Calculated properties

With rev-vdW-DF2, we obtain for the band of the bend of OH bonded to Si (mixed with the rock of CH3 bonded to Si; 2 modes per cell) on α-cristobalite SiO2(101) with 2.4 OSiMe3 and 2.4 OH per nm² (1.6 nm² cell) (remark: not checked against measurements; one of several forms of this termination; less sure, as it couples to atoms that were held) an IR intensity per cell from the dynamic dipole normal to the surface of 11 km/mol.
Calculations on the band of the bend of SiH bonded to Ge and two Si (mixed with the wag of PH2 bonded to Ge; 3 modes per cell) at the reacting site after the step PH3(g) → PH2* + H* (at two bonded surface atoms (bare Ge and bare Ge)) on otherwise H-covered Si(110) (1.3 nm² cell) with r2SCAN+rVV10 (remark: not checked against measurements; the product may have lower forms) yield an IR intensity per cell from the dynamic dipole normal to the surface of 4.8 km/mol.
Calculations on the band of the antisymmetric N-C stretch of CH3 bonded to N (mixed with the rock of CH3 bonded to N; 2 modes per cell) at the reacting site after the step N-H* + HfCp(NMe2)3 → N-Hf(C5H5)(NMe2)2* + HNMe2 on β-Si3N4(0001) (NH2: 6.0 nm⁻², NH: 6.0 nm⁻²) (1.5 nm² cell) with DFT (PBEsol) (remark: not checked against measurements; the product may have lower forms) yield an IR intensity per cell from the dynamic dipole normal to the surface of 23 km/mol.